Calculated properties

MgZrS2 in P63/mmc
functional: r2SCAN meta-GGA
formation energy: -1.7 eV per atom

ZnInGaS4 in P3m1
functional: r2SCAN+rVV10
formation energy: -0.8 eV per atom